DFT results

r2SCAN+rVV10 run on P42/nmc-phase HfO₂ whose cation sites are 12.5% Fe and whose O sites are 3.12% vacant, the vacancies compensating the dopant, no applied stress, one SQS realization with cell contents Hf₂₈Fe₄O₆₂ (remark: the tetragonal cell is distorted, and is tetragonal only on average) finished: mean Bader charge of Fe = 1.84 e, mean Bader charge of Hf = 2.73 e, mean Bader charge of O = -1.35 e